r²SCAN+rVV10 gives a surface Si atom (bonded to H and 2 Si, and to C of the adsorbate; 1.5 Å below the adsorbate-free surface's top heavy atom) beside reacted hexafluorobutadiene (split into C4F5 (on Si) and F (on Si)) on Si(100)-(2×1), with one OH and one H on each dimer, and every OH on the same side of the row (coverage 0.85 per nm²) (remark: other products may be lower) a silicon–hydrogen bond length of 1.50 Å, a smallest bond length d(Si–Si) of 2.34 Å, an upper end of the Si–Si bond-length range of 2.36 Å and a d(Si–C_ads) of 1.89 Å.